WO5Se (space group Cc) by r²SCAN (remark: signs depend on the cell's orientation) → optical-phonon contribution to the Pockels tensor element r33 -31.7 pm/V, optical-phonon contribution to the Pockels tensor element r53 29.5 pm/V, optical-phonon contribution to the Pockels tensor element r11 15.5 pm/V, optical-phonon contribution to the Pockels tensor element r13 -17.5 pm/V, optical-phonon contribution to the Pockels tensor element r23 -15.3 pm/V, optical-phonon contribution to the Pockels tensor element r31 13.2 pm/V